With WC, we obtain for BaCaF2Cl2 (Imma) (remark: doubtful: the cell and its end members may not have kept one structure) an alloy formation enthalpy from the P4/nmm parent compounds CaFCl and BaFCl of 38.27 meV/atom.